First-principles data

Crystal  Space group  System  Method  E_surf [J/m²]
Pd₃PtTe₄  P3̄m1  (101̄0) facet, thickness t = 3.6 Å  SevenNet-0 (machine-learned potential)  0.25
C54 TiGe₂  Fddd  (001) facet, thickness t = 10.9 Å  DFT-PBE  1.51